DFT results

r2SCAN gives tetragonal Fe3Co (P4/mmm, No. 123) (remark: metallic, and in good metals electrons carry most of the heat) an electronic thermal conductivity by Wiedemann Franz at 300 K (PBEsol) of 140 W/(m K), a bulk over shear modulus of 1.87, a longitudinal sound speed of 6.44 km/s, a transverse sound speed of 3.60 km/s, a mean sound speed of 4.00 km/s, a Debye temperature of 529 K and a minimum lattice thermal conductivity of 1.5 W/(m K).
r2SCAN gives hexagonal La3CoAl3Si2 (P-62m, No. 189) (remark: metallic, and in good metals electrons carry most of the heat) an electronic thermal conductivity by Wiedemann Franz at 300 K of 11 W/(m K), a bulk over shear modulus of 1.65, a longitudinal sound speed of 5.12 km/s, a transverse sound speed of 2.96 km/s, a mean sound speed of 3.29 km/s, a Debye temperature of 351 K and a minimum lattice thermal conductivity of 0.79 W/(m K).
r2SCAN gives orthorhombic ThGe2 (Cmmm, No. 65) (remark: metallic, and in good metals electrons carry most of the heat) an electronic thermal conductivity by Wiedemann Franz at 300 K (PBEsol) of 18 W/(m K), a bulk over shear modulus of 1.73, a longitudinal sound speed of 4.34 km/s, a transverse sound speed of 2.48 km/s, a mean sound speed of 2.75 km/s, a Debye temperature of 286 K and a minimum lattice thermal conductivity of 0.63 W/(m K).
r2SCAN gives trigonal Fe2Al (P-3m1, No. 164) (remark: metallic, and in good metals electrons carry most of the heat) an electronic thermal conductivity by Wiedemann Franz at 300 K (PBEsol) of 92 W/(m K), a bulk over shear modulus of 1.87, a longitudinal sound speed of 6.53 km/s, a transverse sound speed of 3.65 km/s, a mean sound speed of 4.06 km/s, a Debye temperature of 523 K and a minimum lattice thermal conductivity of 1.4 W/(m K).